MnIr3 in I4/mmm, neutral Ir vacancy (site 1 of 2), 32-atom cell, Mn-rich by PBEsol -> formation energy 2.3 eV
Ti1 Zn5 Zr4 in P4/mmm by PBEsol -> VRH shear modulus G 47.22 GPa, aggregate Young's modulus Y (VRH) 125.1 GPa, C11 147.6 GPa, C12 101.8 GPa, C13 106.3 GPa, C33 146.8 GPa
silver aluminum oxide (AgAlO2) in Pna21, Ru_Ag, substituted fraction x = 1/8 by HSE06 (remark: doubtful) -> computed largest E_g near the Fermi energy 0.708 eV, net spin magnetization integrated over the cell 3 Bohr magnetons; vs experiment: undoped AgAlO2 (orthorhombic β, Pna21): band gap = 2.95 eV
Cr3 N1 in P312, Cr_N^{0}, 24-atom supercell, N-rich conditions by rev-vdW-DF2 (remark: doubtful: it includes the strain energy of another functional's geometry) -> formation energy 6.1 eV
N1 Sn1 Ti2 in P63/mmc by r2SCAN -> a 3.155 Å, c 13.42 Å
Cd5 Mg1 S4 Te2 in Cm, V_Cd^{0} (site 3 of 5), 36 atoms/cell by r2SCAN+D3(BJ)-ATM (remark: doubtful: the moment doesn't fit the electron count, so bands are partly filled on this k-mesh) -> net spin magnetization integrated over the cell 1 Bohr magnetons, largest single-site spin moment (m_max) 0.126 Bohr magnetons
C11b Cr2Al in I4/mmm, Si_Cr, substituted fraction x = 1/18 by HSE06 -> density of states within about 0.4 eV of the Fermi energy 0.441 states/eV per atom
As1 C2 Ge1 Zr4, (11-20)-oriented film, thickness of about 8 Å, with substitution of the outermost Zr by Ti by PBEsol -> magnetic moment per atom 0.1 Bohr magnetons per atom
CaNiCu4 in P-6m2, neutral Ni interstitial, 36-atom cell by r2SCAN -> density of states within about 0.4 eV of the Fermi energy 0.382 states/eV per atom
Co2 Ir1 Ru2 in Cm by GAM -> density of states within about 0.4 eV of the Fermi energy 1.301 states/eV per atom, spin polarisation in the vicinity of the Fermi level -18.58 %, largest single-site spin moment (m_max) 1.812 Bohr magnetons
Ba1 Cu2 Rh1, (11-20)-oriented film, ~8 Å thick, indexed on the ordered crystal's axes, outermost Cu replaced by Ni by PBEsol -> magnetic moment per atom 0.0 Bohr magnetons per atom
Cd1 Mg1 S1 Se1 in Cm, V_Mg^{0} (next to 1 S and 3 Se), 36 atoms/cell by r2SCAN -> average outward breathing displacement of the defect's nearest neighbours -0.089 Å, largest displacement magnitude among host-lattice atoms 0.276 Å
Cs2 F6 Na1 Ti1(110) in Fm-3m, 9.3 Å slab by HSE06 -> computed bandgap energy 2.7 eV
Ag1 Rh2 Zn3 in P4/mmm by SevenNet-0 (machine-learned potential) -> formation energy -0.3 eV per atom
Al1 Br1 I2 in Cm, V_I^{0} (2-fold site), 36 atoms/cell by rVV10 -> computed largest E_g near the Fermi energy 1.105 eV, computed energy separation between the highest filled and lowest empty states 0.106 eV
cobalt monosilicide (CoSi) in P21/c by r2SCAN+rVV10 -> density of states within about 0.4 eV of the Fermi energy 0.207 states/eV per atom
Ga5 Rh6 Sc1(010) in Cmmm, 12.8 Å slab by r2SCAN -> density of states within about 0.2 eV of the Fermi energy 0.366 states/eV per atom
In4 Nb1 Rh6 Ti1 in I4/mmm by HSE12s -> density of states within about 0.4 eV of the Fermi energy 0.377 states/eV per atom, mixing energy relative to TiRh3In2 and NbRh3In2 in the P4/mmm structure 9.017 meV per atom
Al2 Cu1 Ga3 O8 in Imm2, F_O (next to 2 Al and 2 Ga), substituted fraction x = 1/16 by HSE06 (remark: doubtful: the cell isn't fully relaxed) -> computed largest E_g near the Fermi energy 0.388 eV, computed energy separation between the highest filled and lowest empty states 0.000 eV
Pt2 Sn3(10-11) in R-3c, 8.3 Å slab by SG4 -> work function 4.3 eV
SrCaAuAg in F-43m, (110) surface, 10.5 Å film by HISS -> work function 2.6 eV
Ga1 Ni3 Te2 in P63/mmc by rVV10 (remark: without LO-TO splitting) -> highest Γ-point phonon frequency 294 cm-1
ZnSiN2 in I-42d, Cu substituting for Zn, 1 in 10 by PBEsol+SOC -> net spin magnetization integrated over the cell 0.997 Bohr magnetons, largest single-site spin moment (m_max) 0.456 Bohr magnetons, maximum absolute local orbital moment 0.098 Bohr magnetons
Cd2 Mn3 O8(110) in C2/m, 5.0 Å slab by PBEsol (remark: not the ground state) -> surface energy 1.1 J m-2